Simulation summary

Q: What does PBEsol give for the band of the O-H stretch of hydrogen-bonded OH bonded to Hf and Si (one mode per cell) at the reacting site after the step O-Hf(C5H5)(OH)2* + H2O → O-Hf(OH)3* + CpH (earlier: HfCp(NMe2)3 binds at O-H and loses NMe2 as HNMe2, then H2O replaces the grafted group's NMe2 with OH, releasing HNMe2 (twice)) on SiO2(101) (α-cristobalite, 4.9 single silanols/nm²) (cell area 1.6 nm²) (remark: not checked against measurements; the product may have lower forms; rough, from few k-points)?
A: The sum of the two in-plane components of the infrared intensity per cell is 310 km/mol.

Task: estimate the rev-vdW-DF2 result for the band of the Si-N stretch of NH2 bonded to Si (one mode per cell) at the reacting site after the step N-H* + SiMe3Cl → N-SiMe2Cl* + CH4 on β-Si3N4(0001) surface terminated with 6.0 NH2 and 6.0 NH per nm² (cell area 1.5 nm²) (remark: not checked against measurements; the product may have lower forms).
Answer: IR intensity per cell with the field normal to the surface 13 km/mol

Task: estimate the PBEsol result for the band of the bend of SiH bonded to two Cl and Si (the higher in wavenumber of 2 such; one mode per cell) at the reacting site after the step SiH2Cl2(g) → SiHCl2* + H* (at an adatom and the nearest rest atom (bare Si and bare Si)) on clean Si(111)-2×2 with adatoms (1.5 nm² cell) (remark: not checked against measurements; the product may have lower forms; rough, from few k-points).
Answer: sum of the two in-plane components of the infrared intensity per cell 55 km/mol

Q: What does rev-vdW-DF2 give for the band of the O-H stretch of weakly hydrogen-bonded OH bonded to two Al (the highest in wavenumber of 3 such; 2 modes per cell) at the reacting site after the step Ru(dmbd)(CO)3 → Ru(dmbd)(CO)2* + CO (dmbd = 2,3-dimethylbutadiene) on hydroxylated α-Al2O3(0001) surface with 15.3 bridging OH groups per nm² (cell area 1.4 nm²) (remark: not checked against measurements; the product may have lower forms)?
A: The IR intensity per cell with the field normal to the surface is 55 km/mol.